Simulation summary

According to DD-r2SCAN, the $\mathrm{Zn_{Si}}$–$\mathrm{Zn_{Si}}$ center in diamond cubic silicon (net spin 1 μB at charge -1 and 0 μB at charge -2) (remark: such barriers missed their lab check, and real ones can be far lower) has a classical barrier for electron capture at charge state -1 (configuration-coordinate diagram) of 0.99 eV and an E$_{b}$ (Marcus), electron capture, q = -1 of 1.56 eV.
According to HSE06 hybrid DFT, the point defect $\mathrm{Te_{O}}$ in corundum (alumina) (net spin 1 μB at charge +1 and 0 μB at charge 0) (remark: such barriers missed their lab check, and real ones can be far lower) has a classical barrier for electron capture at charge state +1 (configuration-coordinate diagram) of 1.68 eV, an E$_{b}$ (Marcus), electron capture, q = +1 of 1.77 eV and a ΔE$_{b}$ for h⁺ capture (Marcus), initial charge state 0 of 1.02 eV.
At the DD-r2SCAN level, Co on Ti's site in rutile TiO2 (space group P42/mnm) (net spin 1 μB at charge 0 and 2 μB at charge -1, in a metastable form at charge -1) (remark: the same atoms are lower as another defect; a lower electronic state was found; depends on the cell's size; the host also self-traps holes; such barriers missed their lab check, and real ones can be far lower) shows a classical hole capture barrier at charge -1 from the configuration coordinate diagram of 0.00 eV and a ΔE$_{b}$ for h⁺ capture (Marcus), initial charge state -1 of 0.01 eV.
At the HISS level, the point defect $\mathrm{Sb_{Si}}$ in disilicon dinitride oxide (space group #36) (net spin 1 μB at charge -2 and 0 μB at charge -3, in a metastable form at charge -3) (remark: one charge is never the lowest (negative U); the same atoms are lower as another defect; such barriers missed their lab check, and real ones can be far lower) shows a classical barrier for electron capture at charge state -2 (configuration-coordinate diagram) of 0.01 eV and an E$_{b}$ (Marcus), electron capture, q = -2 of 0.00 eV.
According to HISS, the point defect $\mathrm{Ta_{Ga}}$ in zinc blende gallium phosphide (net spin 0 μB at charge +2 and 1 μB at charge +1) (remark: such barriers missed their lab check, and real ones can be far lower) has a classical hole capture barrier at charge +1 from the configuration coordinate diagram of 0.05 eV and a ΔE$_{b}$ for h⁺ capture (Marcus), initial charge state +1 of 0.05 eV.
At the r2SCAN meta-GGA level, the point defect $\mathrm{Fe_{Mg}}$ in rock salt magnesium oxide (net spin 5 μB at charge +1 and 4 μB at charge 0) (remark: the carrier changes its orbital on the way; from an extrapolated curve; such barriers missed their lab check, and real ones can be far lower) shows a classical barrier for electron capture at charge state +1 (configuration-coordinate diagram) of 0.90 eV.
According to HSE06 hybrid DFT, a vacancy of S in 2H-MoS2 (space group P63/mmc) (net spin 0 μB at charge 0 and 1 μB at charge -1) (remark: may be a broken-symmetry spin state; from an extrapolated curve; such barriers missed their lab check, and real ones can be far lower) has a classical barrier for electron capture at charge state 0 (configuration-coordinate diagram) of 0.76 eV and a classical hole capture barrier at charge -1 from the configuration coordinate diagram of 1.57 eV.
According to HISS, the point defect $\mathrm{Al_{Y}}$ in cubic yttrium oxide (on the Y site with 6 O neighbours at a mean 2.28 Å, net spin 1 μB at charge +1 and 0 μB at charge 0) (remark: such barriers missed their lab check, and real ones can be far lower) has a classical barrier for electron capture at charge state +1 (configuration-coordinate diagram) of 2.45 eV and an E$_{b}$ (Marcus), electron capture, q = +1 of 2.39 eV.